* Na2TlInCl4 in Imma, #74, lattice fixed to that of Na2TlInBr4: hybrid DFT (HSE06) theoretical energy gap 3.7 eV
* LiIBr2 in R-3m: PBE0-1/3+SOC theoretical energy gap 2.9 eV
* beta-MoGe2 in I4/mmm, +2.4% biaxial strain in the (100) plane: DFT-PBEsol theoretical energy gap 0.0 eV; vs measured: unstrained MoGe2 (phase not stated): band gap 0 eV (metallic, no gap)
* BeHg3SeTe3 in Amm2, at 3 GPa: TASK theoretical energy gap 0.5 eV
* KAgHgS2 in C2/m, #12, (010) biaxial strain, ε = +3%: mBJ theoretical energy gap 1.3 eV
* NbCd3 in Pm-3m, #221: WC theoretical energy gap 0.0 eV
* ordered In0.5Ga0.5As0.5Sb0.5 in P4/mmm, #123, 1 GPa: hybrid DFT (HSE06) theoretical energy gap 0.0 eV
* Ni5CuGa4 in P4/mmm, #123: DFT (LDA) theoretical energy gap 0.0 eV
* Ag2ZnF4 in Aem2, #39: hybrid DFT (HSE06) theoretical energy gap 2.8 eV
* Pd5PbGe in P4/mmm, #123: hybrid DFT (HSE06) theoretical energy gap 0.0 eV
* BaCuGa2 in Cmcm, #63: DFT (LDA) theoretical energy gap 0.0 eV
* IrCoRhAl4 in Amm2, #38, +2% biaxial strain parallel to (001), zero out-of-plane strain: DFT (r2SCAN) theoretical energy gap 0.0 eV